Calculated properties

r2SCAN+rVV10 with HSE06 band edges gives a H vacancy in monoclinic C22H14 [P21] (at (0.28, 0.11, 0.93), Wyckoff 2a) a zero-phonon line for hole capture in charge state -1 of 2.49 eV, a Franck-Condon shift dFC for capture of a hole by a center of charge -1 of 0.49 eV, an avg. phonon energy (h⁺ capture at q = -1) of 108 meV, a classical energy barrier for hole capture by multiphonon emission at charge -1 of 2.04 eV, a peak photon energy emitted if hole capture by the -1 charge state is radiative of 2.00 eV and a spectral width of the emission at T = 300 K (h⁺ capture, initial q = -1) of 0.55 eV. r2SCAN with HSE06 band edges predicts that C on N's site in zinc-blende GaN [F-43m] (remark: further charges may be stable) has a zero-phonon transition energy for electron capture by the q = 0 defect of 1.80 eV, a relaxation energy for electron capture in charge state 0 of 0.34 eV, an average vibrational quantum for electron capture by a centre of charge 0 of 62 meV, a lower limit of the Huang-Rhys parameter for electron capture at q = 0 of 5.5, a classical barrier for nonradiative electron capture in the 0 charge state of 1.56 eV and a photoluminescence peak energy for radiative recombination of a conduction-band electron with the defect in charge state 0 of 1.46 eV.